1. H_i in a-In-Sn-Zn-O (In:Sn:Zn = 3:1:2), 145-atom model no. 2, E<sub>F</sub> = E<sub>CBM</sub>, chemical potential from ½H<sub>2</sub>: DD-PBE0 (remark: a learned potential made the glass; not checked against measurements) formation energy at the most stable site (charge +1) -1.05 eV, formation energy at the most stable site (charge -1, counting only the hydride at -1) 0.66 eV
2. (0001)-oriented β-Si<sub>3</sub>N<sub>4</sub> with surface concentrations of 6.0 × 10¹⁴ NH<sub>2</sub>/cm² and 6.0 × 10¹⁴ NH/cm², C atom (in C8H21N3Ta; bonded to 3 H and C; one of 5 alike) of the adsorbed product of the step N-Ta(NtBu)(NEt2)2* + NH3 → N-Ta(NtBu)(NH2)(NEt2)* + HNEt2 (earlier: Ta(NtBu)(NEt2)3 binds at N-H and loses NEt2 as HNEt2), at a coverage of 0.67/nm²: HSE06 ΔSCF on r2SCAN+rVV10 geometries (remark: not checked against measurements; the product may have lower forms) core-level C 1s binding-energy shift (relative to C bonded to 3 H and C in gaseous Ta(NtBu)(NEt2)3, C-C 1.53 Å) -0.67 eV